First-principles data

crystal & space group & case & method & remark & result \\
\hline
Rb$_3$TaS$_2$Se$_2$ & Fmm2 & - & r²SCAN & - & frequency of the lowest Γ-point optical mode (negative values denote imaginary frequencies) 41.85 cm^-1; direction-averaged optical dielectric constant 3.517; isotropically averaged refractive index n(λ → ∞) 1.875 \\
La$_2$SnTe & R$\bar{3}$m & - & r²SCAN & - & frequency of the lowest Γ-point optical mode (negative values denote imaginary frequencies) 90.51 cm^-1 \\
NiSbO$_2$ & C222$_1$ & - & MACE-MPA-0 (machine-learned potential) & doubtful: it relaxed to a cell whose proportions differ from the given one's by over 8% & frequency of the lowest Γ-point optical mode (negative values denote imaginary frequencies) -94.62 cm^-1 \\
scheelite lutetium niobate & - & under biaxial strain of +0.5% in the (001) plane & PBEsol & - & frequency of the lowest Γ-point optical mode (negative values denote imaginary frequencies) 102.2 cm^-1; direction-averaged optical dielectric constant 5.029; isotropically averaged refractive index n(λ → ∞) 2.243; optical birefringence (extraordinary minus ordinary) -0.084 \\